According to HSE06 hybrid DFT, RbAlI4 (P42/nmc) has a calculated electronic band gap of 3.90 eV.